{"compound": "ordered Ta₀.₅Nb₀.₅", "space_group": "#129", "system": "P4/nmm order with 50% unlike pairs", "method": "DFT-PBE", "density of states N(E) averaged over approximately E_F ± 0.4 eV [states/eV per atom]": 1.350, "total energy minus that of the P4/nmm configuration in which 25% of pairs are unlike [meV per atom]": -3.374}
{"compound": "AlInO₃", "space_group": "#167", "method": "DFT-PBE", "conduction-band effective mass [mₑ]": 0.28}
{"compound": "AuCuNi₄Sn₂", "space_group": "#166", "method": "DFT-PBEsol", "cell volume per atom [A^3/atom]": 14}
{"compound": "O₆RuSr₂Ti", "space_group": "#123", "system": "on the lattice of Sr2HfRuO6", "method": "DFT-PBE", "magnetization M [μB/atom]": 0.2}